DFT results

We ran r²SCAN molecular dynamics on the recoil ejection of H2O from the surface of rearranged form of bare monoclinic HfO2(001), then modified (added HCl: 11.4 per nm²) (kick along the outward normal to the group H2O as a whole, which has 1 O-Hf bond to the surface and whose O lies 2.31 Å below the highest atom, 1.06 nm² cell at 0 K, one trajectory after a recoil of 1.796 eV) (remark: may be off, as the trajectory didn't conserve energy well) and found that its ΔPE at 161.8 fs is 1.37 eV.